Computed values

crystal, case, functional, remark, result
interstitial O at the (011) twin boundary in C54 TiSi2, "one solute atom per 1.13 nm², with a the shortest axis and c the longest", DFT (PBEsol), not checked against measurements, "change in Griffith work of interfacial separation per solute atom (Rice-Wang, negative if embrittling), solute kept at the site where cleavage finds it -2.95 eV"
interstitial O at the Σ3 (112)[1-10] symmetric tilt grain boundary in RhAl with the CsCl structure, solute coverage of one atom per 0.87 nm², DFT (PBEsol), not checked against measurements, "change in Griffith work of interfacial separation per solute atom (Rice-Wang, negative if embrittling), solute at the energetically preferred site on either fracture surface -1.64 eV"
manganese substituted for copper at the (101)[010] symmetrical tilt grain boundary in theta-CuAl₂, solute coverage of one atom per 0.92 nm², RPBE, not checked against measurements; a lower structure of the clean boundary exists, "change in Griffith work of interfacial separation per solute atom (Rice-Wang, negative if embrittling), solute at the energetically preferred site on either fracture surface 0.34 eV"
B substituting for Si at the coincidence interface of C54 TiSi2(001) with Ta-terminated WC-type TaN(0001), "interfacial area of 1.38 nm² per solute, 7:19 surface-cell matching, rotated 4.2°, strains of -1.2% and -1.8% applied to TaN, a the shortest and c the longest lattice axis", DFT (PBEsol), "the same calculation in r2SCAN missed its lab check; an idealized interface, with no sites tried inside the TaN; the conductor would break within itself first", "change in Griffith work of interfacial separation per solute atom (Rice-Wang, negative if embrittling), solute on the TaN fracture surface 0.67 eV"
Co at the coincidence interface of Mo(110) with β-Si3N4(0001), "one solute atom per 1.05 nm², matched at 15:2 surface cells, rotated by 19.5°, Si3N4 strained by 3.6% and 1.5%", DFT (PBEsol), "the same calculation in r2SCAN missed its lab check; an idealized interface, with no sites tried inside the Si3N4", "solute-induced change in the work of separation per solute atom in the Rice-Wang model, solute on the Mo side after fracture (negative = embrittling) 1.02 eV"
titanium at the coincidence-lattice interface of rhodium (111) with the tantalum-terminated (0001) face of WC-type TaN, "1 solute per 1.00 nm², 16:13 surface unit cell match, twist angle 13.9°, TaN strain 1.5% and 1.5%", RPBE, "the same calculation in r2SCAN missed its lab check; an idealized interface, with no sites tried inside the TaN; the conductor would break within itself first", "solute-induced change in the work of separation per solute atom in the Rice-Wang model, solute on the Rh side after fracture (negative = embrittling) -0.43 eV"
Co at the Cu(111)/C-terminated 3C-SiC(-1-1-1) coincidence interface, "1 solute per 0.72 nm², 13:9 surface unit cell match, twist angle 13.9°, SiC strain -1.4% and -1.4%", r2SCAN meta-GGA, "this method missed its lab check; an idealized interface, with no sites tried inside the SiC; may not be fully relaxed; includes a transfer of charge that parted faces wouldn't have", "change in Griffith work of interfacial separation per solute atom (Rice-Wang, negative if embrittling), solute on the SiC fracture surface -0.07 eV; shift in the work of separation per unit interface area due to segregation, for cleavage leaving the solute on SiC -0.02 J/m^2"
O at the Σ5 (210)[001] symmetric tilt grain boundary in bcc Mo, one solute atom per 0.89 nm², DFT (PBEsol), only its sign in r2SCAN was checked against measurements, "change in Griffith work of interfacial separation per solute atom (Rice-Wang, negative if embrittling), solute kept at the site where cleavage finds it -1.52 eV"
O_i at the Σ5 (210)[001] STGB of CsCl-type NiAl, solute coverage of one atom per 0.73 nm², r2SCAN meta-GGA, not checked against measurements; the host has moments that may be an artifact, "change in Griffith work of interfacial separation per solute atom (Rice-Wang, negative if embrittling), solute kept at the site where cleavage finds it -0.82 eV; Δ(2γ_int), solute left at its as-cleaved site -0.18 J/m^2; interstitial free-surface segregation energy relative to bulk NiAl, solute left where the cleavage places it (negative when bound) -3.04 eV"
C at the Σ3 (111)[1-10] symmetric tilt grain boundary in fcc Cu, one solute atom per 0.66 nm², DFT (PBEsol), only its sign in r2SCAN was checked against measurements, "change in Griffith work of interfacial separation per solute atom (Rice-Wang, negative if embrittling), solute at the energetically preferred site on either fracture surface -0.25 eV"
interstitial hydrogen at the (112)/[1-10] symmetric tilt boundary in MoSi₂ (C11b structure), solute coverage of one atom per 0.82 nm², r2SCAN meta-GGA, not checked against measurements, "change in Griffith work of interfacial separation per solute atom (Rice-Wang, negative if embrittling), solute kept at the site where cleavage finds it -0.47 eV; Δ(2γ_int), solute left at its as-cleaved site -0.09 J/m^2; interstitial free-surface segregation energy relative to bulk MoSi₂, solute left where the cleavage places it (negative when bound) -1.42 eV"
F_i at the NiAl(110)/Ru(0001) CSL interface, "one solute atom per 0.93 nm², with Ru strained -0.2% and -2.2% to fit a 8:15 surface-cell match at 30° rotation", DFT (PBEsol), "the same calculation in r2SCAN missed its lab check; an idealized interface, with no sites tried inside the Ru; the conductor would break within itself first", "change in Griffith work of interfacial separation per solute atom (Rice-Wang, negative if embrittling), solute on the NiAl fracture surface -2.93 eV"
interstitial O at the coincidence interface of Al3Sc(111) with two sheets of graphene, "0.87 nm² per solute atom, 3:16 coincidence of surface unit cells, 30° in-plane rotation, strain in graphene of 1.8% and 1.8%", RPBE+D4, "the same calculation in r2SCAN missed its lab check; an idealized interface, with no sites tried inside the graphene", "W_sep(with solute) − W_sep(clean) per solute atom (Rice-Wang, solute on the graphene fracture surface) 5.39 eV"
nickel at the coincidence-lattice interface of rhodium (111) with the (0001) face of β-phase Si₃N₄, "1 solute per 1.56 nm², 25:3 surface unit cell match, twist angle 30°, Si₃N₄ strain 2% and 2%", RPBE, "the same calculation in r2SCAN missed its lab check; an idealized interface, with no sites tried inside the Si3N4; includes a transfer of charge that parted faces wouldn't have", "change in Griffith work of interfacial separation per solute atom (Rice-Wang, negative if embrittling), solute on the Si₃N₄ fracture surface 0.89 eV"
interstitial F at the metastable form of the coincidence interface of Al3Sc(111) with N-terminated wurtzite AlN(000-1), "1 solute per 1.16 nm², 4:13 surface unit cell match, twist angle 13.9°, AlN strain 3.2% and 3.2%", RPBE, "the same calculation in r2SCAN missed its lab check; an idealized interface, with no sites tried inside the AlN; the clean interface may be only metastable; the conductor would break within itself first; the fracture surfaces are metastable; includes a transfer of charge that parted faces wouldn't have", "change in Griffith work of interfacial separation per solute atom (Rice-Wang, negative if embrittling), solute on the AlN fracture surface 1.67 eV"
carbon at the coincidence interface joining Rh(111) to bcc Ta(110), "one solute atom per 0.75 nm², with Ta strained -0.4% and -2.4% to fit a 6:5 surface-cell match at 19.5° rotation", DFT (PBEsol), "the same calculation in r2SCAN missed its lab check; an idealized interface, with no sites tried inside the Ta; the conductor would break within itself first", "solute-induced change in the work of separation per solute atom in the Rice-Wang model, solute on the Ta side after fracture (negative = embrittling) -1.02 eV"
niobium at the coincidence-lattice interface of molybdenum (110) with the tantalum-terminated (0001) face of WC-type TaN, "1 solute per 1.05 nm², 15:14 surface unit cell match, twist angle 0.4°, TaN strain 1.4% and -0.7%", RPBE, "the same calculation in r2SCAN missed its lab check; an idealized interface, with no sites tried inside the TaN", "change in Griffith work of interfacial separation per solute atom (Rice-Wang, negative if embrittling), solute on the TaN fracture surface 1.05 eV"
W at the Mo(110)/Ti(0001) coincidence interface, "one solute atom per 1.05 nm², with Ti strained 1.4% and -0.6% to fit a 15:14 surface-cell match at 0.4° rotation", r2SCAN meta-GGA, "this method missed its lab check; an idealized interface, with no sites tried inside the Ti; the partner has distorted; a lower, rearranged form isn't counted; the host has moments that may be an artifact", "solute-induced change in the work of separation per solute atom in the Rice-Wang model, solute on the Ti side after fracture (negative = embrittling) 3.07 eV; segregation-induced change in ideal work of fracture per unit area, solute ending up on the Ti fracture surface 0.47 J/m^2"
fcc Ir Σ9 (221)[1-10] symmetrical tilt grain boundary with Si impurity, solute coverage of one atom per 0.89 nm², RPBE, only its sign in r2SCAN was checked against measurements, "change in Griffith work of interfacial separation per solute atom (Rice-Wang, negative if embrittling), solute at the energetically preferred site on either fracture surface -0.80 eV"
O solute at the Rh(111)∥BLG coincidence-lattice interface, "0.81 nm² per solute atom, 13:16 coincidence of surface unit cells, 13.9° in-plane rotation, strain in graphene of -1.6% and -1.6%", rev-vdW-DF2, "the same calculation in r2SCAN missed its lab check; an idealized interface, with no sites tried inside the graphene", "W_sep(with solute) − W_sep(clean) per solute atom (Rice-Wang, solute on the graphene fracture surface) 2.82 eV"
Cl substituting for Co at the coincidence interface of Si-terminated CoSi2(111) with bcc Ta(110), "one solute atom per 1.22 nm², with Ta strained 0.5% and -1.5% to fit a 5:8 surface-cell match at 24.7° rotation", r2SCAN meta-GGA, "this method missed its lab check; an idealized interface, with no sites tried inside the Ta; the conductor would break within itself first", "solute-induced change in the work of separation per solute atom in the Rice-Wang model, solute on the Ta side after fracture (negative = embrittling) -4.58 eV; segregation-induced change in ideal work of fracture per unit area, solute ending up on the Ta fracture surface -0.60 J/m^2"
C on a Si site at the Σ5 (210)[001] symmetric tilt grain boundary of CaF2-type NiSi₂, solute coverage of one atom per 1.30 nm², r2SCAN meta-GGA, not checked against measurements; the cut leaves faces that lie above the crystal's plain ones, "change in Griffith work of interfacial separation per solute atom (Rice-Wang, negative if embrittling), solute at the energetically preferred site on either fracture surface 0.18 eV; change in work of separation per unit area (solute at its most stable site on either fracture surface) 0.02 J/m^2; E_seg^FS (substitutional in bulk NiSi₂ → lowest-energy site on either fracture surface, negative = bound) -2.13 eV"
C segregant at the Ti-terminated Mo(110)/TiN(111) coincidence interface, "1 solute per 0.98 nm², 14:13 surface unit cell match, twist angle 0.8°, TiN strain 0.2% and -2.7%", r2SCAN meta-GGA, "this method missed its lab check; an idealized interface, with no sites tried inside the TiN", "change in Griffith work of interfacial separation per solute atom (Rice-Wang, negative if embrittling), solute on the TiN fracture surface 0.83 eV; shift in the work of separation per unit interface area due to segregation, for cleavage leaving the solute on TiN 0.14 J/m^2"
Cl substituting for Ti at the coincidence interface of C54 TiSi2(001) with two sheets of graphene, "one solute atom per 0.59 nm², matched at 1:4 surface cells, rotated by 0.1°, graphene strained by -2.8% and -3.4%, with a the shortest axis and c the longest", rev-vdW-DF2, "the same calculation in r2SCAN missed its lab check; an idealized interface, with no sites tried inside the graphene; a lower, rearranged form isn't counted", "change in Griffith work of interfacial separation per solute atom (Rice-Wang, negative if embrittling), solute on the TiSi₂ fracture surface -1.44 eV"
interstitial oxygen at the Σ = 5 (310)[001] symmetrical tilt grain boundary in fluorite-type CoSi₂, solute coverage of one atom per 0.89 nm², r2SCAN meta-GGA, not checked against measurements; the host has moments that may be an artifact; the fracture surfaces are metastable, "change in Griffith work of interfacial separation per solute atom (Rice-Wang, negative if embrittling), solute kept at the site where cleavage finds it -0.70 eV; Δ(2γ_int), solute left at its as-cleaved site -0.13 J/m^2; interstitial free-surface segregation energy relative to bulk CoSi₂, solute left where the cleavage places it (negative when bound) -2.20 eV"
S_Al at the NiAl(110)/α-quartz SiO₂(0001) coincidence interface with O-terminated SiO₂, "1 solute per 1.74 nm², 15:8 surface unit cell match, twist angle 30°, SiO₂ strain 2.9% and 0.8%", DFT (PBEsol), "the same calculation in r2SCAN missed its lab check; an idealized interface, with no sites tried inside the SiO2; the partner has distorted; a lower, rearranged form isn't counted; the conductor would break within itself first; the fracture surfaces are metastable; the bare oxygen-rich face may have a lower form", "change in Griffith work of interfacial separation per solute atom (Rice-Wang, negative if embrittling), solute on the NiAl fracture surface -2.38 eV"
P substituting for Ru at the Σ5 (210)[001] symmetric tilt grain boundary in RuAl with the CsCl structure, solute coverage of one atom per 1.19 nm², RPBE, not checked against measurements, "change in Griffith work of interfacial separation per solute atom (Rice-Wang, negative if embrittling), solute at the energetically preferred site on either fracture surface -1.14 eV"
interstitial O at the tetragonal WSi₂(110)/Si-terminated 3C-SiC(111) coincidence interface, "1 solute per 0.71 nm², 4:9 surface unit cell match, twist angle 0.2°, SiC strain -1.7% and -2.5%", r2SCAN meta-GGA, "this method missed its lab check; an idealized interface, with no sites tried inside the SiC; includes a transfer of charge that parted faces wouldn't have", "change in Griffith work of interfacial separation per solute atom (Rice-Wang, negative if embrittling), solute on the SiC fracture surface -0.77 eV; shift in the work of separation per unit interface area due to segregation, for cleavage leaving the solute on SiC -0.17 J/m^2"
interstitial B at the coincidence interface of Al3Sc(111) with Ta-terminated WC-type TaN(0001), "one solute atom per 0.87 nm², matched at 1:4 surface cells, rotated by 0°, TaN strained by -1.6% and -1.6%", DFT (PBEsol), "the same calculation in r2SCAN missed its lab check; an idealized interface, with no sites tried inside the TaN; the conductor would break within itself first", "change in Griffith work of interfacial separation per solute atom (Rice-Wang, negative if embrittling), solute on the Al₃Sc fracture surface 0.04 eV"
W substituting for Ir at the Σ5 (310)[001] symmetric tilt grain boundary in IrAl with the CsCl structure, solute coverage of one atom per 0.85 nm², RPBE, not checked against measurements, "change in Griffith work of interfacial separation per solute atom (Rice-Wang, negative if embrittling), solute at the energetically preferred site on either fracture surface 0.55 eV"
P solute at the (11-22)[1-100] symmetrical tilt grain boundary in hcp Ru, solute coverage of one atom per 0.95 nm², RPBE, only its sign in r2SCAN was checked against measurements, "change in Griffith work of interfacial separation per solute atom (Rice-Wang, negative if embrittling), solute at the energetically preferred site on either fracture surface -2.38 eV"
C at the Cu(111)/Ti(0001) coincidence interface, "one solute atom per 0.66 nm², with Ti strained -0.6% and -0.6% to fit a 4:3 surface-cell match at 30° rotation", DFT (PBEsol), "the same calculation in r2SCAN missed its lab check; an idealized interface, with no sites tried inside the Ti; a lower, rearranged form isn't counted; the conductor would break within itself first", "solute-induced change in the work of separation per solute atom in the Rice-Wang model, solute on the Ti side after fracture (negative = embrittling) -0.95 eV"